Formula; Symmetry; Case; Functional; Remark; Surface formation energy [J/m2]; expt.
tetragonal AgInS₂(110); -; slab thickness = 8.2 Å; GGA-PBEsol; -; 0.41; -
rock-salt TaC; Fm-3m; (001) surface, 11.2 Å film; MS2; doubtful: it includes the strain energy of another functional's geometry; 1.80; TaC (phase not stated): mean surface energy = 1.29 J/m² (1373 K)
HfMoP2; Imm2; (010) surface, 6.8 Å film; GGA-PBEsol; doubtful: it includes the strain energy of another functional's geometry; 2.32; -
ordered Ta₀.₅Nb₀.₅(010); Cmmm; slab thickness = 13.9 Å; GGA-PBE; doubtful: it includes the strain energy of another functional's geometry; 2.20; -
ordered Hf₀.₅Ti₀.₅O₂(110); I4₁md; slab thickness = 4.7 Å; GGA-PBEsol; -; 1.01; -
LaPd2As2; I4/mmm; (100) surface, 12.7 Å film; LDA; -; 1.30; -
rhombohedral Sb(112̄0); -; slab thickness = 4.4 Å; LDA; doubtful: it includes the strain energy of another functional's geometry; 0.46; -
ordered CdS₀.₅Se₀.₅(112̄0); P3m1; slab thickness = 6.4 Å; LDA; doubtful: it includes the strain energy of another functional's geometry; 0.48; -
γ-MoC(112̄0); -; slab thickness = 8.7 Å; r²SCAN; -; 3.58; -
ordered Hg₀.₅Zn₀.₅Se(112̄0); P3m1; slab thickness = 6.2 Å; RPBE; doubtful: it includes the strain energy of another functional's geometry; 0.10; -
NiAsSe(001); P2₁3; slab thickness = 11.8 Å; r²SCAN; doubtful: it includes the strain energy of another functional's geometry; 0.54; -
CuPt-ordered In₀.₅Al₀.₅P(112̄0); R3m; slab thickness = 4.0 Å; WC; doubtful: it includes the strain energy of another functional's geometry; 0.67; -
NbS2; I41/amd; (001) surface, 4.8 Å film; RPBE; doubtful: it includes the strain energy of another functional's geometry; 0.22; -
ordered Cd₀.₇₅Zn₀.₂₅S₀.₅Se₀.₅(010); Cm; slab thickness = 10.4 Å; r²SCAN; doubtful: it includes the strain energy of another functional's geometry; 0.38; -
ordered Ge₀.₅Si₀.₅O₂(001); P2₁/c; slab thickness = 4.7 Å; MACE-MPA-0+D3(BJ) (machine-learned potential); -; 1.31; -
RuNiGeSi; P21; (100) surface, 9.4 Å film; vdW-DF; doubtful: it includes the strain energy of another functional's geometry; 1.21; -
Li₂VAlO₄(100); Pmmn; slab thickness = 4.0 Å; GGA-PBEsol; -; 0.67; -
orthorhombic NiGe(100); Pnma; slab thickness = 10.8 Å; revPBE; doubtful: it includes the strain energy of another functional's geometry; 1.52; -
ordered Zr₀.₅Ti₀.₅O₂(100); Pmn2₁; slab thickness = 3.9 Å; rigid-ion Morse (force field); -; 0.83; -
BiNbTe₄(110); Imma; slab thickness = 11.4 Å; rev-vdW-DF2; doubtful: it includes the strain energy of another functional's geometry; 0.32; -
beta-MoSi₂(0001); -; slab thickness = 11.0 Å; vdW-DF-C09; doubtful: it includes the strain energy of another functional's geometry; 2.55; -
HfNbO₄(100); Pmmn; slab thickness = 7.1 Å; GGA-PBE; -; 0.68; -
InAlN2; P3m1; (11-20) surface, 6.7 Å film; PET-MAD-S 1.6 (machine-learned potential); -; 1.56; -
LiZn₃(0001); P6₃/mmc; slab thickness = 4.3 Å; GGA-PBEsol; -; 0.89; -
ScTaC2; R-3m; (11-20) surface, 4.8 Å film; GGA-PBEsol; -; 3.61; -
anti-CdCl2-type Cs₂O(112̄0); -; slab thickness = 6.2 Å; TPSS; doubtful: it includes the strain energy of another functional's geometry; 0.17; -
clausthalite (PbSe); -; (110) surface plane, slab thickness = 6.6 Å; CHGNet 0.3.0 (machine-learned potential); -; 0.21; -
Co3Ru; P63/mmc; (0001) surface, 4.0 Å film; GGA-PBEsol; -; 2.58; -
PbSnSTe; R3m; (11-20) surface, 6.6 Å film; GGA-PBE; -; 0.33; -
Fe₃CoPdNi(010); Amm2; slab thickness = 3.6 Å; EAM (force field); -; 1.74; -
Ga3Al2P5; R3m; (11-20) surface, 5.8 Å film; PET-MAD-S 1.6 (machine-learned potential); -; 0.98; -
NaLi₂Sc₃N₃Cl₃(010); Cm; slab thickness = 5.0 Å; PET-MAD-S 1.6+D3(BJ) (machine-learned potential); -; 1.26; -